When MoCl5 adsorbed on a full inhibitor layer of bis(dimethylamino)dimethylsilane (bound by SiMe2(NMe2)2 + H* → SiC4H12N* + C2H7N; 1.7 per nm²), less one molecule per cell, on a-HfO2 slab with 6.7 surface OH per nm² (lateral cell area: 1.19 nm²) is calculated with transition-state theory on optB88-vdW//r2SCAN+rVV10 (remark: not checked against measurements; its electronic state is in doubt; one patch of a glass that a learned potential made; with estimated vibrations), the molecular desorption activation energy from the local Arrhenius slope at 400 °C is 0.99 eV, the log10[k_des,mol (s⁻¹)] at 250 °C is 9.5, the log10[k_des,mol (s⁻¹)] at 400 °C is 11.7 and the log10[k_des,mol (s⁻¹)] at 550 °C is 13.0.

We ran transition-state theory on optB88-vdW//r2SCAN+rVV10 on MoCl5 adsorbed on a full inhibitor layer of phenol (bound by phenol + OH* → C6H5O* + H2O; 4.1 per nm²) on a-SiO2 slab with 4.1 surface OH per nm² (lateral cell area: 1.45 nm²) (remark: not checked against measurements; one patch of a glass that a learned potential made; the slab has a lower form; with estimated vibrations) and found that its molecular desorption activation energy from the local Arrhenius slope at 400 °C is 0.73 eV, its log10[k_des,mol (s⁻¹)] at 250 °C is 9.5, its log10[k_des,mol (s⁻¹)] at 400 °C is 11.1 and its log10[k_des,mol (s⁻¹)] at 550 °C is 12.0.

When tris(cyclopentadienyl)lanthanum adsorbed on a full inhibitor layer of butanethiol (bound by BuSH → C4H9S* + ½ H2; 6.1 per nm²), less one molecule per cell, on bare W(110) (1.48 nm² cell) is calculated with transition-state theory on rev-vdW-DF2//r2SCAN+rVV10 (remark: not checked against measurements; the reference layer relaxed to a lower form; with estimated vibrations), the molecular desorption activation energy from the local Arrhenius slope at 250 °C is 0.58 eV, the log10[k_des,mol (s⁻¹)] at 150 °C is 10.6, the log10[k_des,mol (s⁻¹)] at 250 °C is 11.9 and the log10[k_des,mol (s⁻¹)] at 350 °C is 12.8.